Calculated properties

Q: What does r²SCAN give for Li4Cr3O8 (F222, #22)?
A: The density ρ is 3.91 g/cm^3, the ΔE vs. competing phases is 109 meV per atom, the atomization energy per atom is 4.82 eV atom⁻¹ and the DOS at the Fermi level is 0.45 per eV per atom.

Q: What does r2SCAN+U give for Pr2Mo2O7 (I41/a, #88) (remark: 4f levels left out)?
A: The calculated electronic band gap is 0.81 eV.

Task: estimate the r²SCAN result for Cs3Er2Sb3 (Pmmn) (remark: 4f moments left out).
Answer: net magnetization 0.00 μB/atom

Q: What does r²SCAN give for EuCuSF (P4/nmm, #129)?
A: The K_0 is 77 GPa.

Q: What does r²SCAN give for CrNiP (P-62m, #189)?
A: The volume per atom is 11.9 Å³ per atom.

Q: What does PBE linear response, mean field give for Fe2AlB2 (Cmmm, #65) (transition: Curie)?
A: The mean-field Curie temperature from linear-response theory is 703 K.

Experiment gives Ru2FeSn (Fm-3m) a saturation moment per atom of 0.825 μB (Heusler, 77 K, in a field of 7 kOe).
Q: What does GGA-PBE give for Ru2FeSn (Fm-3m, #225)?
A: The net magnetization is 1.04 μB/atom.

Q: What does r²SCAN give for Li3TcO5 (Cc, #9)?
A: The net magnetization is 0.00 μB/atom.

Task: estimate the r²SCAN result for cubic potassium cadmium fluoride.
Answer: formation energy per atom -2.68 eV atom⁻¹

Q: What does r2SCAN+U give for Tl3FeF5 (Cmcm, #63)?
A: The volume per atom is 19.6 Å³ per atom.

Q: What does r²SCAN give for YTa2N2 (R-3m, #166)?
A: The net magnetization is 0.00 μB/atom.

Task: estimate the GGA-PBE result for orthorhombic antiperovskite Ca3SiO (Pnma, #62).
Answer: formation energy per atom -1.47 eV atom⁻¹

Task: estimate the r²SCAN result for Ba8CuS (P-3m1).
Answer: maximum magnetic moment on an individual atom 0.12 μ_B, spontaneous magnetization 0.01 T and energetic preference for ferromagnetism over the lowest-lying alternative ordering 62 meV per magnetic atom

Q: What does G0W0 from r2SCAN give for MoSI (F-43m, #216) (start: r²SCAN)?
A: The lowest direct E_g^QP (G0W0 from r2SCAN) is 1.72 eV and the difference between the direct and fundamental band gaps (G0W0 from r2SCAN) is 0.06 eV.

Q: What does r2SCAN+U give for FeTcO4 (C2/m, #12)?
A: The maximum magnetic moment on an individual atom is 3.89 μ_B, the spontaneous magnetization is 0.74 T, the abs((N_↑ − N_↓)/(N_↑ + N_↓)) at E_F is 100 % and the energetic preference for ferromagnetism over the lowest-lying alternative ordering is 50 meV per magnetic atom.

Task: estimate the GGA-PBE result for Sr2CuFeO4 (Fmmm, #69).
Answer: formation energy per atom -1.89 eV atom⁻¹